Simulation summary

| Crystal | System | Functional | Remark | Result |
|---|---|---|---|---|
| NH2/NH-terminated β-Si3N4(0001) with 6.0 NH2 nm⁻² and 6.0 NH nm⁻² | Hf atom (in C9H24HfN3; bonded to 3 N, and to 2 N of the surface) of the adsorbed product of the step N-H* + Hf(NEtMe)4 → N-Hf(NEtMe)3* + HNEtMe, coverage 0.67 per nm² | r2SCAN+rVV10 | the product may have lower forms | min. Hf-N bond distance 2.06 Å; longest Hf-N bond distance 2.12 Å; minimum Hf–N bond distance to the substrate 2.11 Å; distance from Hf to the farthest surface N atom bonded to it 2.64 Å; z − z(top heavy atom of the adsorbate-free surface) 1.6 Å |
| (-111)-oriented monoclinic HfO2 after surface hydroxylation (2.3 × 10¹⁴ terminal and 2.3 × 10¹⁴ bridging OH groups/cm²) | Hf atom (in C4H12HfN2; bonded to 2 N, and to 4 O of the surface) of the adsorbed product of the step O-H* + O-Hf(NMe2)3* → (O)2Hf(NMe2)2* + HNMe2 (earlier: Hf(NMe2)4 binds at O-H and loses NMe2 as HNMe2), coverage 0.76 per nm² | r2SCAN+rVV10 | the product may have lower forms | min. Hf-N bond distance 2.02 Å; longest Hf-N bond distance 2.24 Å; minimum Hf–O bond distance to the substrate 1.92 Å; distance from Hf to the farthest surface O atom bonded to it 2.57 Å; z − z(top heavy atom of the adsorbate-free surface) 0.4 Å |
| α-cristobalite SiO2(101) with 4.9 single silanols per nm² | Hf atom (in C9H17HfN2O3; bonded to 2 N and 5 C, and to O of the surface) of the adsorbed product of the step O-Hf(C5H5)(NMe2)2* + O3 → O-Hf(C5H5)(NMe2)(NMeCH2-OOOH)* (earlier: HfCp(NMe2)3 binds at O-H and loses NMe2 as HNMe2), coverage 0.61 per nm² | r2SCAN+rVV10 | the product may have lower forms | min. Hf-N bond distance 2.04 Å; longest Hf-N bond distance 2.10 Å; min. Hf-C bond distance 2.47 Å; longest Hf-C bond distance 2.53 Å; Hf–O bond length to the surface 1.97 Å; z − z(top heavy atom of the adsorbate-free surface) 1.7 Å |
| hydroxylated monoclinic ZrO2(-111), with 4.5 bridging OH per nm² | Hf atom (in C12H33HfN4; bonded to 4 N, and to 2 O of the surface) of reacted Hf(NEtMe)4 (turned into C12H33HfN4 (with H from the slab, on O and Zr)), coverage 0.75 per nm² | r2SCAN+rVV10 | other products may be lower | min. Hf-N bond distance 2.09 Å; longest Hf-N bond distance 2.47 Å; minimum Hf–O bond distance to the substrate 2.10 Å; distance from Hf to the farthest surface O atom bonded to it 2.23 Å; z − z(top heavy atom of the adsorbate-free surface) 1.6 Å |